DFT results

r2SCAN run on Y3Fe4Ge4 in C2/m finished: electron occupation of the 4p subshell per germanium atom = 3.3, centre of gravity of the occupied Ge 4p states with respect to the Fermi energy = -3.03 eV
r²SCAN+U+rVV10 run on RbNiInCl6 in P312 finished: magnetic moment = 0.2 μB/atom
r2SCAN run on K3NS2O6·H2O in P-1 finished: formation enthalpy = -1.6 eV per atom
r²SCAN+U run on MgCoO(PO4) in P-1 finished: distance between the nearest phosphorus and oxygen atoms = 1.53 Å, distance between the nearest cobalt and oxygen atoms = 1.79 Å, distance between the nearest magnesium and oxygen atoms = 1.99 Å
r2SCAN run on LaCu2Au in Cmcm finished: D(EF) = 0.49 per eV per atom
HSE06 run on FeAsO4 in P6422 finished: calculated minimum vertical gap between the valence and conduction bands = 4.51 eV
r2SCAN run on Y6RhP2S3 in C2/m finished: bulk modulus = 88 GPa
r2SCAN run on La2Rh3PtGa4 in P-4m2 finished: DOS at EF with SOC = 0.51 per eV per atom
r2SCAN run on MgPdCuAg in F-43m finished: lightness in the CIE L*a*b* color space = 84, a* (CIELAB colour) = 2, b* value = 10, metric chroma C*ab = 10
r2SCAN run on Sc4In3Sn in Pmm2 finished: ρ × λ (worst axis) = 27.2 ×10⁻¹⁶ Ω m²
r2SCAN run on YZr4N6 in Cmcm finished: elastic tensor component C44 = 120 GPa, elastic tensor component C55 = 96.5 GPa, elastic tensor component C66 = 156 GPa
r2SCAN run on Sc3Zr2Sb3 in P63/mcm finished: bare plasma frequency ωpl = 2.92 eV, rms Fermi velocity ⟨v_F²⟩^(1/2) = 3.95 ×10⁵ m/s, figure of merit ρ0λ = 24.4 ×10⁻¹⁶ Ω m², minimum plasma frequency = 2.52 eV, largest intraband plasma frequency = 3.58 eV, electrical resistivity times electron mean free path (ρ·λ) for transport along the best axis = 18.3 ×10⁻¹⁶ Ω m²